Simulation summary

Crystal & Space group & Functional & Remark & Enthalpy of formation [eV/atom] & experiment \\
\hline
BaLaI5 & C2/c, monoclinic & PBEsol & - & -1.86 & - \\
La3YRh4 & Cm & r2SCAN & - & -0.78 & - \\
ordered In0.5Ga0.5Pd & Cmcm, orthorhombic & r²SCAN+SOC & - & -0.54 & - \\
CdCu & P4/mmm & HSE06 & - & -0.02 & - \\
VMnGa2 & F-43m, cubic & r2SCAN & doubtful: a missing or small moment may come from starting with too little spin, or none & 0.09 & - \\
NbW2C2N & Amm2 & PET-OMat-S (machine-learned potential) & - & -0.41 & - \\
wulfenite (PbMoO4) & I41/a & PBEsol & - & -1.85 & formation enthalpy -1051.9 kJ/mol (wulfenite, 298.15 K) \\
SrPb2Te3 & P-3m1, trigonal & SCAN+rVV10 & - & -0.88 & - \\